Computed values

Within PBE+D3, the (11-20) surface of wurtzite InN (P63mc) (9.0 Å film) is found to have an electron affinity of 4.97 eV. As measured, InN (P63mc) has an electron affinity of 5.8 eV (approximate value).
The (100) surface of GeSiN2O (P21) (9.6 Å film) was studied in PBEsol, where its nearest-neighbor distance averaged over all atoms equals 1.682 Å, its slab thickness between the outermost nuclei equals 8.072 Å and its minimum distance between any two atoms equals 1.605 Å.
Within LDA, a freestanding sheet of CdMgCl₄ (P2/c) (1 ML) is found to have an ionization potential (IP) of 8.14 eV.
Rh₂CoIr₃HfAs₄ (Pm) was studied in PBE, where its mean atomic volume equals 15.5 Å³ per atom.